Computed values

[PBE0] Si3Ge2Sn (space group Imm2), -2.4% uniaxial strain parallel to [100] (remark: doubtful: the step to a band edge, which was taken from another method's bands, may not hold here): theoretical band gap = 1.4 eV
[MACE-MPA-0 (machine-learned potential)] FeB-type TiSi (space group Pnma), -1.5% uniaxial strain along [010]: volume = 15 Å³ per atom
[PBE+U] Al9Ir3Eu2 (space group Cmcm): volume = 18 Å³ per atom
[LDA] Zr3N2O3 (space group Cmc21): hole mass (harmonic mean over directions) = 1.713 m_e
[PBEsol+D3] ZnSiN2 (space group R3m): elastic constant C13 = 98.31 GPa, elastic constant C33 = 373.8 GPa, elastic constant C44 = 64.07 GPa
[PBEsol] Mn6O (space group P-31m), +1.5% uniaxial strain parallel to [0001]: mean transverse strain = -0.563 %
[HSE06@PBE] SnZnO2 (space group P4mm): theoretical band gap = 2.2 eV
[PBEsol] In4P3As (space group P3m1) (remark: without LO-TO splitting): highest zone-center phonon frequency = 325 cm⁻¹
[PBEsol] CaAl2 (space group P6/mmm), started as P-3m1: density of states within about 0.2 eV of the Fermi level = 0.433 states/eV per atom
[r2SCAN] PbOS (space group P4/nmm): density of states within about 0.2 eV of the Fermi level = 0.682 states/eV per atom
[CHGNet 0.3.0 (machine-learned potential)] ordered Zr0.5Ti0.5Si (space group Pmc21), +1% uniaxial strain parallel to [100]: volume = 17 Å³ per atom
[PBEsol] ordered Hf0.5Ti0.5N (space group P4/mmm), uniaxially strained by +1.6% along [110], zero transverse strain: lowest optical phonon at the zone centre (negative if imaginary) = 196.5 cm⁻¹
[PBEsol] HfZrCSe (space group R3m), -2.4% biaxial strain in the (0001) plane: lattice constant a = 3.352 Å, lattice constant c = 19.03 Å, density = 9.704 g/cm³, mean distance to the nearest neighbour = 2.386 Å, shortest distance from Se to its first shell of neighbours = 2.747 Å, longest distance from Se to its first shell of neighbours = 2.788 Å
[PBE] BaSrZr2O6 (space group P4/mmm), +0.75% biaxial strain in the (001) plane: volume = 15 Å³ per atom
[PBE+D3(BJ)] InGaS2 (space group P63mc), +3% biaxial strain in the (0001) plane, other dimensions held: theoretical smallest direct gap = 0.537 eV
[PBEsol] AlNiLa2O6 (space group R-3) (remark: doubtful: it includes the strain energy of another functional's geometry): formation energy = -2.7 eV per atom
[LDA] Cu4Ni (space group C2/m): shortest distance from Ni to its first shell of neighbours = 2.458 Å, longest distance from Ni to its first shell of neighbours = 2.484 Å
[MACE-MPA-0 (machine-learned potential)] SnSi4C3Ge2 (space group P3m1): volume = 15 Å³ per atom
[PBEsol] InLiTe2 (space group R3m), ε_biax = +2% in the (0001) plane, all other strains zero: mean distance to the nearest neighbour = 2.739 Å, shortest distance from In to its first shell of neighbours = 2.689 Å, longest distance from In to its first shell of neighbours = 2.923 Å
[PBEsol] Bi2O2Se (space group I4/mmm), at 1.5 GPa: theoretical smallest direct gap = 1.333 eV
[revPBE+D3(BJ)-ATM] NaCl-type LaSb, +1.5% (001) biaxial strain (remark: without LO-TO splitting): highest zone-center phonon frequency = 134 cm⁻¹
[PBEsol] ordered Zr0.25Ti0.75O2 (space group Immm), +2% (001) biaxial strain: volume = 11 Å³ per atom
[PBEsol] GaPO4 (space group I-4), uniaxially strained by +3.6% along [110], zero transverse strain: energy relative to the unstrained cell = 1.809 meV/atom, uniaxial stress, positive in tension = 1.480 GPa
[PBEsol] CdZn2Ca3S3Se3 (space group P31m): mean electron effective mass = 0.15 electron masses